First-principles data

formula, case, theory, remark, result
a-InGaZnO4 at a low density of 5.24 g/cm³, "In atom (bonded to 6 O; 3.11 Å from the defect) at interstitial H (charge -1; as H on metal; nearest metals Zn at 1.6 Å, Zn at 1.7 Å, Ga at 3.0 Å, In at 3.1 Å and Zn at 3.1 Å)", DFT-r2SCAN, "not checked against measurements; a learned potential made the glass; usually not the lowest form at this charge; includes a lasting rearrangement of the glass; without the cell's charged background, about 0.2 eV higher per unit of positive charge; with the core hole its sign may differ", "initial-state chemical shift of the In 1s binding energy from its mean in the defect-free film -0.37 eV; In 1s binding energy shift without final-state effects, relative to the same atom in the absence of the defect -0.14 eV"
"In-Ga-Zn oxide (amorphous, 10:1:1 metal atomic ratio)", "In atom (bonded to 6 O; 2.55 Å from the defect) at interstitial H (charge +1; as a hydroxyl; nearest metals In at 2.5 Å, In at 2.6 Å, Zn at 2.8 Å, In at 3.1 Å and Ga at 3.3 Å)", DFT-r2SCAN, "not checked against measurements; a learned potential made the glass; without the cell's charged background, about 0.2 eV higher per unit of positive charge; with the core hole its sign may differ", "initial-state chemical shift of the In 1s binding energy from its mean in the defect-free film 0.03 eV; In 1s binding energy shift without final-state effects, relative to the same atom in the absence of the defect 0.24 eV"
"In-Ga-Zn oxide (amorphous, 5:1:3 metal atomic ratio)", "In atom (bonded to 6 O; 3.58 Å from the defect) at an O vacancy (charge 0; the missing O was bonded to 2 In, 1 Ga and 1 Zn; nearest metals Ga at 1.8 Å, In at 2.1 Å, In at 2.1 Å, Zn at 2.5 Å and Ga at 3.5 Å)", DFT-r2SCAN, not checked against measurements; a learned potential made the glass; with the core hole its sign may differ, "initial-state chemical shift of the In 1s binding energy from its mean in the defect-free film 0.10 eV; In 1s binding energy shift without final-state effects, relative to the same atom in the absence of the defect 0.25 eV"
"In-Ga-Zn oxide (amorphous, 2:3:1 metal atomic ratio)", "In atom (neighbours O at 2.07, 2.10, 2.13, 2.15, 2.27 and 2.53 Å; nearest metal Zn at 3.10 Å), sample 1, generated by quenching, no defect introduced", DFT-r2SCAN, not checked against measurements; a learned potential made the glass, initial-state chemical shift of the In 1s binding energy from its mean in the defect-free film -0.51 eV